First-principles data

RPBE at r2SCAN's lattice predicts that the carbon–germanium complex (C$_\text{Si}$–Ge$_\text{Si}$) in low quartz (SiO$_2$) (charge +1, C1 symmetry, local vibrational mode: the 2nd highest of 2) (remark: its lab check passed, but had no case like this) has a harmonic frequency of 1424 cm-1.

DFT-r2SCAN gives an O atom (bonded to 1 In and 2 Ga; 2.56 Å from the defect) at interstitial H (charge -1; as H on metal; nearest metals In at 1.8 Å, Ga at 1.9 Å, Ga at 2.5 Å, Ga at 2.8 Å and In at 3.8 Å) in non-crystalline InGaZnO$_4$ formed by cooling at 3 kelvin per picosecond (remark: not checked against measurements; a learned potential made the glass; usually not the lowest form at this charge; includes a lasting rearrangement of the glass; without the cell's charged background, about 0.2 eV higher per unit of positive charge; with the core hole its sign may differ) an O 1s binding energy shift without final-state effects, relative to the O average in the defect-free film of 0.25 eV and a change in the atom's initial-state O 1s binding energy on introducing the defect of -0.12 eV.